Within GGA-PBEsol, the MnSTe (100) surface (Pca2₁) (slab thickness = 5.9 Å) is found to have a magnetic moment of 1.01 μB per atom.